Calculated properties

Compound & Space group & Case & Method & Result \\
\hline
MgLuNO & Pmma & - & SevenNet-l3i5 (machine-learned potential) & E_f -2.2 eV/atom \\
ZnTiF6 (zinc hexafluorotitanate) & C2/m & - & r²SCAN & E_f -3.3 eV/atom \\
MgCd2SnO4 & R3m & lattice parameters set to MgCd2ZnO4 values & HSE06 & calculated bandgap energy 0.0 eV \\
Ba2Se3 & Cmc21 & - & r²SCAN & E_f -1.8 eV/atom \\
YMgRh2Ge2 & P-3m1 & - & r²SCAN+SOC & average DOS within approximately ±0.2 eV of the Fermi level 0.407 states/eV per atom \\
NaNbSe3 & R-3 & - & HSE06 & V/N 26 Å3/atom \\
SrAs2 & P21/m & - & PBEsol & B_0 46 GPa \\
RbBaSrTlI6 & R3 & - & optB88-vdW & excess enthalpy over a mechanical mixture of R3 RbBa2TlI6 and R3 RbSr2TlI6 1.377 meV atom⁻¹ \\